DFT results

La-doped rutile TiO2 with 2 La replacing Ti and 1 O vacancy per 8 formula units (coherent (110) epitaxy on SnO2, most stable of the configurations tested, P1, ideal rutile setting with a ≤ b) was studied in r2SCAN+rVV10 (remark: not checked against measurements; the rutile cell is probably only metastable; the rutile cell is partly reconstructed; functionals disagree on how polar it is; for one orientation of the dopants; the film keeps a shear from its dopants' order; undoped rutile TiO2 comes out much too soft; includes local shifts around the defects), where its ionic polarization calculated from formal charges equals 8.9 μC cm⁻².

BaZrO3 perovskite with 2 Er on Zr sites and 1 oxygen vacancy per 8 f.u. (lowest-energy supercell configuration found, free of stress, orthorhombic Pmm2, pseudocubic cell edges a ≤ b ≤ c) was studied in PBEsol (remark: not checked against measurements; the cell is polar, so this may be a frozen ferroelectric's response; includes local shifts around the defects), where its ionic polarization calculated from formal charges equals 2.2 μC cm⁻².

perovskite CaTiO3:La,Na (1 La_Ca + 1 Na_Ca per 8 f.u.) (lowest-energy configuration found, zero stress, space group Pm, pseudocubic axes with a ≤ b ≤ c) was studied in PBEsol (remark: not checked against measurements; the perovskite cell's tilts and polarity may come from its cation order; the cell is polar, so this may be a frozen ferroelectric's response; includes local shifts around the defects), where its ionic polarization calculated from formal charges equals 13.7 μC cm⁻².

Within PBEsol, perovskite CaTiO3:Sc,Ta (1 Sc_Ti + 1 Ta_Ti per 8 f.u.) (stress-free P1 cell, most stable ordering found, pseudocubic frame with a ≤ b ≤ c) (remark: not checked against measurements; functionals disagree on how polar it is; the cell is polar, so this may be a frozen ferroelectric's response; includes local shifts around the defects) is found to have an ionic polarization calculated from formal charges of 8.6 μC cm⁻².

perovskite BaTiO3 with 2 K for Ba and 2 Nb for Ti in 8 formula units (one quasi-random cell, stress-free, space group Cm, pseudocubic axes a ≤ b ≤ c) was studied in PBEsol (remark: not checked against measurements; the cell is polar, so this may be a frozen ferroelectric's response; includes local shifts around the defects), where its ionic polarization calculated from formal charges equals 19.7 μC cm⁻².

Within LDA, KTaO3 perovskite ((110) film at -2% biaxial strain, space group Cmmm, pseudocubic axes a ≤ b) (remark: not checked against measurements; functionals disagree on whether it's polar; the soft mode is very sensitive to the pseudopotentials) is found to have an ionic polarization calculated from formal charges of 0.0 μC cm⁻².

Sb/N co-substituted rutile TiO2 (1 Ti-site Sb and 1 O-site N per 16 f.u.) (putative ground state (lowest found), stress-free, Fmm2, axes of the ideal rutile cell, a ≤ b) was studied in LDA (remark: not checked against measurements; functionals disagree on whether it's polar; the cell is polar, so this may be a frozen ferroelectric's response; undoped rutile TiO2 comes out much too soft; includes local shifts around the defects), where its ionic polarization calculated from formal charges equals 2.5 μC cm⁻².

Al-doped rutile TiO2 with 2 Al replacing Ti and 1 O vacancy per 8 formula units (lowest-energy ordering sampled, (110) thin film, 50% of the misfit with RuO2 accommodated elastically, Cm structure, undistorted rutile axes labeled so that a ≤ b) was studied in r2SCAN+rVV10 (remark: not checked against measurements; the film keeps a shear from its dopants' order; undoped rutile TiO2 comes out much too soft; includes local shifts around the defects), where its ionic polarization calculated from formal charges equals 13.7 μC cm⁻².

Within LDA, perovskite BaTiO3:Ga,Ta (1 Ga_Ti + 1 Ta_Ti per 8 f.u.) (lowest-energy configuration found, zero stress, space group Cm, pseudocubic axes with a ≤ b ≤ c) (remark: not checked against measurements; the cell is polar, so this may be a frozen ferroelectric's response; includes local shifts around the defects) is found to have an ionic polarization calculated from formal charges of 11.6 μC cm⁻².

Within LDA, V-substituted anatase TiO2 with 4 of the Ti atoms replaced and 1 removed in every 16 formula units (most favorable arrangement found, C2 symmetry, no external stress, a ≤ b in the ideal anatase frame) (remark: not checked against measurements; the cell is polar, so this may be a frozen ferroelectric's response; includes local shifts around the defects) is found to have an ionic polarization calculated from formal charges of 9.2 μC cm⁻².

anatase TiO2:Al,P (1 Al and 1 P at Ti sites, 16-formula-unit cell) (most favorable arrangement found, P1 symmetry, no external stress, a ≤ b in the ideal anatase frame) was studied in PBEsol (remark: not checked against measurements; the cell is polar, so this may be a frozen ferroelectric's response; includes local shifts around the defects), where its ionic polarization calculated from formal charges equals 10.5 μC cm⁻².

rutile TiO2 with 1 P for Ti and 1 N for O in 16 formula units (lowest arrangement found, stress-free, space group Cm, the ideal rutile cell's axes a ≤ b) was studied in LDA (remark: not checked against measurements; the rutile cell is partly reconstructed; the rutile cell can't hold a distortion that may lower it; the cell is polar, so this may be a frozen ferroelectric's response; undoped rutile TiO2 comes out much too soft; includes local shifts around the defects), where its ionic polarization calculated from formal charges equals 32.7 μC cm⁻².

an anatase TiO2/HfO2 (001) superlattice (5 + 1 cation monolayers per repeat, stress-free, C2, a ≤ b along the ideal anatase cell) was studied in PBEsol (remark: not checked against measurements; functionals disagree on whether it's polar; the cell is polar, so this may be a frozen ferroelectric's response; its symmetry isn't settled), where its ionic polarization calculated from formal charges equals 1.8 μC cm⁻².

rutile-type TiO2 (fully strained epitaxial (101) film on SnO2, P1 phase, ideal rutile axes) was studied in r2SCAN+rVV10 (remark: not checked against measurements; functionals disagree on how polar it is; the cell is polar, so this may be a frozen ferroelectric's response; undoped rutile TiO2 comes out much too soft), where its ionic polarization calculated from formal charges equals 1.2 μC cm⁻².

Within LDA, SrZrO3 perovskite with 1 Ca on Zr sites and 1 oxygen vacancy per 8 f.u. (stress-free P1 cell, most stable ordering found, pseudocubic frame with a ≤ b ≤ c) (remark: not checked against measurements; the cell is polar, so this may be a frozen ferroelectric's response; includes local shifts around the defects) is found to have an ionic polarization calculated from formal charges of 4.7 μC cm⁻².

Within PBEsol, (Bi, Sc) co-substituted perovskite BaTiO3 (1 Bi on Ba sites and 1 Sc on Ti sites per 8 formula units) (single quasirandom supercell, fully relaxed at zero pressure, R3m phase, pseudocubic lattice parameters a ≤ b ≤ c) (remark: not checked against measurements; the cell is polar, so this may be a frozen ferroelectric's response; includes local shifts around the defects) is found to have an ionic polarization calculated from formal charges of 29.0 μC cm⁻².

defective BaZrO3 (perovskite, 8 f.u. cell, 1 Zr vacancy + 2 O vacancies) (lowest-energy configuration found, zero stress, space group Pm, pseudocubic axes with a ≤ b ≤ c) was studied in PBEsol (remark: not checked against measurements; the cell is polar, so this may be a frozen ferroelectric's response; its symmetry isn't settled; includes local shifts around the defects), where its ionic polarization calculated from formal charges equals 11.3 μC cm⁻².